Calculated properties

formula, symmetry, system, theory, remark, result, experimental value
PdSBr, "C2/m, no. 12", (001) plane strained biaxially by +1.5%, r2SCAN+rVV10, -, distance from bromine to the furthest atom in its first coordination sphere 2.505 angstrom; strain along the (001) plane normal -1.264 %, -
titanium(III) oxide (Ti₂O₃), "Ia3̄, no. 206", fixed Mn₂O₃ cell, r2SCAN, -, elastic stiffness coefficient c44 63.50 GPa; largest local magnetic moment (spin contribution) 0.744 Bohr magnetons; Voigt-Reuss-Hill Poisson ratio ν_VRH 0.371; polycrystalline longitudinal elastic wave velocity vl 8.248 km/s; polycrystalline transverse sound velocity 3.731 km/s; elastic Debye temperature θD 573.7 K, "unstrained Ti2O3 (corundum, R-3c): Debye temperature 674 K (calorimetric); unstrained Ti2O3 (α-Al2O3 type, R-3c): Poisson's ratio 0.302 (296 K, Hill average of single-crystal constants, ultrasonic pulse), longitudinal speed of sound 8.535 km/s (296 K, Hill average of single-crystal constants, ultrasonic pulse), transverse speed of sound 4.529 km/s (300 K, Hill average of single-crystal constants, ultrasonic pulse)"
CoNi₂Ga, "P4/mmm, no. 123", (001) plane strained biaxially by -3%, PBEsol+DMFT, -, calculated E_gap 0.0 eV, -
SbAlP₂, "P4̄m2, no. 115", at 2 gigapascals, PBEsol, -, V/N 24 Å³/atom, -
Nb₅Al₂C₂N, "R3̄m, no. 166", -, r2SCAN+rVV10, -, density of states N(E) averaged over approximately EF ± 0.2 eV 0.255 states/eV per atom, -
Y5Cu4Al, P4/mmm, on the lattice of Sc5Cu4Al, r2SCAN+SOC, -, density of states N(E) averaged over approximately EF ± 0.2 eV 0.459 states/eV per atom, -
Tl4Ga4Se7Te, P3m1, -, rev-vdW-DF2, -, V/N 29 Å³/atom, -
Ta₅W₂, "I4/mmm, no. 139", -, r2SCAN, -, mass per unit volume 17.34 g/cm^3; mean nearest-neighbor separation 2.813 angstrom; unit-cell edge length a 3.242 angstrom; length of lattice vector c 23.19 angstrom; mean radius of the first coordination shell around the tantalum site 2.940 angstrom, -
Pb5S2SeTe2, I4mm, +1% biaxial strain in the (110) plane, r2SCAN, -, directionally averaged hole effective mass (harmonic mean) 0.290 mₑ; E_strain 1.672 meV atom⁻¹; ⟨σ∥⟩ (tension positive) 0.866 GPa, -
PrSeCl, "P4/nmm, no. 129", fixed PrTeCl cell, r2SCAN, -, magnetization M 0.7 μ_B/atom, -
Al₅PtPd₂, "I4/mmm, no. 139", -, PET-OMat-S (machine-learned potential), -, formation energy per atom -0.7 eV/atom, -
Al2InGa5As7Sb, Pm, +1% uniaxial strain along [001], r2SCAN, -, unit-cell edge length a 7.073 angstrom; unit-cell parameter b 4.080 angstrom; length of lattice vector c 13.75 angstrom; mass per unit volume 4.951 g/cm^3; mean nearest-neighbor separation 2.486 angstrom; smallest first-neighbour distance of gallium 2.448 angstrom, -
Rb₃TaSeTe₃, "R3m, no. 160", -, PBEsol, -, lowest Γ-point phonon frequency excluding acoustic modes (imaginary reported as negative) 36.25 cm-1, -
hexagonal lanthanum oxide, "P3̄m1, no. 164", -, PBEsol, doubtful, electron effective mass m* 1.28 mₑ, -
Ca2Ta2Ni11Pd, I4/mmm, -, SevenNet-0 (machine-learned potential), -, formation energy per atom -0.2 eV/atom, -
ordered RuSi₁.₅Ge₀.₅, "Pn3̄m, no. 224", -, r2SCAN, -, density of states N(E) averaged over approximately EF ± 0.4 eV 0.626 states/eV per atom, -
CaLa₃Ni₂Si₂, "P1, no. 1", -, HSE06, -, calculated E_gap 0.0 eV, -
Zn₄Cd₆SeSTe₈, "P1, no. 1", -, PBEsol+D3, -, calculated E_gap 0.8 eV, -
C₆FI₂N₃O₆, "C2, no. 5", -, rVV10, -, lowest Γ-point phonon frequency excluding acoustic modes (imaginary reported as negative) 45.03 cm-1, -
TiFePtNi, "P4mm, no. 99", -, PBEsol, -, V/N 13 Å³/atom, -
Ta₃W₂Mo₃, "Immm, no. 71", +2.4% uniaxial strain parallel to [010], OFR2, -, density of states N(E) averaged over approximately EF ± 0.2 eV 0.481 states/eV per atom, -
FePd₂, "Pnma, no. 62", -, PBEsol, -, density of states N(E) averaged over approximately EF ± 0.4 eV 0.870 states/eV per atom; spin polarization near EF -57.35 %; largest local magnetic moment (spin contribution) 3.096 Bohr magnetons, -
TlIrS₂, "P6₃/mmc, no. 194", -, r2SCAN, doubtful: the gap is so narrow that the bands may be crossed or inverted, calculated minimum direct band gap 0.925 eV, -
AlTeS, "P2₁/c, no. 14", "[010], [001] shear strain component = +3%", HSE06, -, calculated E_gap 0.0 eV, -
ScHfFeGe2, C2/m, -, r2SCAN, -, formation energy per atom -0.6 eV/atom, -
Fe₅CoNi, "Cm, no. 8", "-4.5% equibiaxial strain in (100), other strain components zero", optB88-vdW, -, density of states N(E) averaged over approximately EF ± 0.2 eV 1.024 states/eV per atom; spin polarization near EF -40.81 %; largest local magnetic moment (spin contribution) 2.528 Bohr magnetons, -
NdNi₂Al₅, "Immm, no. 71", -, PBEsol, -, density of states N(E) averaged over approximately EF ± 0.2 eV 0.811 states/eV per atom; spin polarization near EF 60.69 %; largest local magnetic moment (spin contribution) 3.067 Bohr magnetons, -
Be₃HgZn₃S₇, "R3m, no. 160", -, PBEsol, -, electron effective mass m* 0.29 mₑ, -
ordered VSe₁.₅Te₀.₅, "R3m, no. 160", -, rVV10, -, V/N 22 Å³/atom, -
Mn₂Fe₃Pt₃, "R3m, no. 160", at 3 gigapascals, MACE-MPA-0 (machine-learned potential), -, V/N 14 Å³/atom, -
GaAl₃P₃As, "P3m1, no. 156", -, PBEsol, -, elastic Debye temperature θD 449.2 K, -
CaNiO₂, "Pmmn, no. 59", at 2 gigapascals, OFR2, -, largest local magnetic moment (spin contribution) 1.569 Bohr magnetons, -